trigonal potassium cadmium ruthenium chloride (KCdRuCl6) [P312, #149]
functional: r²SCAN+rVV10
valence-band hole effective mass within the ab plane: 7.2 m_0
hole eff. mass (c direction): 44 m_0

monoclinic strontium calcium silicide (Sr5Ca3Si4) [Pm, #6]
functional: r²SCAN
effective hole mass mh along the reciprocal axis a*: 0.65 m_0
effective hole mass parallel to b: 0.65 m_0
hole eff. mass (c direction): 7.2 m_0

tetragonal RhSnSbO6 [P42nm, #102]
functional: r²SCAN
valence-band hole effective mass within the ab plane: 5.4 m_0

trigonal strontium yttrium silver bromide (SrYAgBr6) [P-31c, #163]
functional: r²SCAN+rVV10
valence-band hole effective mass within the ab plane: 7.2 m_0
hole eff. mass (c direction): 10 m_0

rhombohedral mercury manganese fluoride (HgMnF6) [R-3, #148]
functional: r²SCAN+U
valence-band hole effective mass within the ab plane: 6.5 m_0
hole eff. mass (c direction): 5.3 m_0

Cs3Np3ZrS8 [R-3m]
functional: r²SCAN+rVV10
valence-band hole effective mass within the ab plane: 0.75 m_0
hole eff. mass (c direction): 16 m_0

monoclinic cesium rubidium chromium oxide (Cs2RbCrO4) [C2, #5]
functional: r²SCAN+U
mh* (11° from c*): 5.2 m_0
effective hole mass parallel to b: 10 m_0
hole effective mass mh* at 11° from [100]: 12 m_0

Ta2Ir2InSb [I-42d]
functional: r²SCAN
valence-band hole effective mass within the ab plane: 0.39 m_0
hole eff. mass (c direction): 1.3 m_0

mullite-type YMn2O5
functional: r²SCAN+U
hole eff. mass (c direction): 4.3 m_0
a-axis hole effective mass: 4.3 m_0

orthorhombic strontium orthoborate [Pnnm, #58]
functional: r²SCAN
hole eff. mass (c direction): 1.8 m_0
effective hole mass parallel to b: 6.1 m_0
a-axis hole effective mass: 6.6 m_0

monoclinic C10H8Br2N2Zn [C2/c, #15]
functional: r²SCAN+rVV10
hole eff. mass (c direction): 0.51 m_0
effective hole mass parallel to b: 26 m_0
effective hole mass mh along the reciprocal axis a*: 42 m_0

monoclinic bismuth scandium oxide (Bi3ScO6) [P21/c, #14]
functional: r²SCAN
effective hole mass parallel to b: 1.1 m_0
hole effective mass mh* at 12° from [100]: 1.1 m_0
mh* (12° from c*): 2.1 m_0

monoclinic CsSbBr6 [C2/m, #12]
functional: r²SCAN+rVV10
hole eff. mass (c direction): 0.83 m_0
effective hole mass parallel to b: 10 m_0
effective hole mass mh along the reciprocal axis a*: 30 m_0

monoclinic potassium holmium bismuth selenide (K3HoBi2Se6) [C2/m, #12]
functional: r²SCAN+rVV10
effective hole mass parallel to b: 0.55 m_0
a-axis hole effective mass: 0.59 m_0

monoclinic potassium thallium copper bromide (KTlCuBr4) [P21/m, #11]
functional: r²SCAN+rVV10
hole effective mass mh* at 3° from [100]: 2.5 m_0
mh* (3° from c*): 2.8 m_0
effective hole mass parallel to b: 7.5 m_0

monoclinic InSn(BF4)F2 [C2, #5]
functional: r²SCAN+rVV10
effective hole mass parallel to b: 0.48 m_0
mh* (20° from c*): 2.2 m_0
hole effective mass mh* at 20° from [100]: 2.9 m_0